DFT results

Crystal, Space group, Method, Lowest zone-center optical phonon frequency (negative if imaginary) [1/cm]
B4PN3, P-43m, r²SCAN, 499.9
calcium disulfide, I4/mmm, MACE-MPA-0 (machine-learned potential), 57.58